{"formula": "VPd₉Au₂", "sg": "P4/mmm", "xc": "r²SCAN", "electron occupation of the 3d subshell per vanadium atom": 3.6, "normalized first moment of the occupied V 3d projected density of states about EF [eV]": -2.15, "electron occupation of the 4d subshell per palladium atom": 9.3, "normalized first moment of the occupied Pd 4d projected density of states about EF [eV]": -2.57, "electron occupation of the 5d subshell per gold atom": 9.7, "normalized first moment of the occupied Au 5d projected density of states about EF [eV]": -4.06}
{"formula": "orthorhombic CuTa₂O₆", "xc": "r²SCAN", "C11 [GPa]": 449, "C12 [GPa]": 66.3, "C13 [GPa]": 76.9, "C22 [GPa]": 441, "C23 [GPa]": 80.2, "C33 [GPa]": 414}
{"formula": "Sr₂LaSbO₆", "sg": "P2₁/c", "xc": "GW (G₀W₀@r2SCAN)", "calculated band-gap energy [eV]": 6.18}
{"formula": "Cs₃U₂NpSe₆", "sg": "C2/m", "xc": "r2SCAN+rVV10", "electron occupation of the 5p subshell per cesium atom": 6.0, "normalized first moment of the occupied Cs 5p projected density of states about EF [eV]": -10.18, "electron occupation of the 6d subshell per uranium atom": 2.0, "electron occupation of the 5f subshell per uranium atom": 3.2, "normalized first moment of the occupied U 5f projected density of states about EF [eV]": -0.33, "electron occupation of the 6d subshell per neptunium atom": 1.9}
{"formula": "NaLiRhCl₆", "sg": "P3̄1c", "xc": "r²SCAN", "shortest Rh–Cl distance [Å]": 2.33, "shortest Li–Cl distance [Å]": 2.52, "shortest Na–Cl distance [Å]": 2.78}
{"formula": "La₂GaSbO₇", "sg": "Imma", "xc": "r²SCAN", "V/N [Å3/atom]": 13.3}
{"formula": "Ti₃V₃Pt₂", "sg": "Pmm2", "xc": "r²SCAN", "magnetic moment [μ_B/atom]": 0.00}
{"formula": "CaMg₂PtAl₃Ge₂", "sg": "Amm2", "xc": "r²SCAN", "C11 [GPa]": 149, "C12 [GPa]": 52.5, "C13 [GPa]": 62.7, "C22 [GPa]": 162, "C23 [GPa]": 30.2, "C33 [GPa]": 153}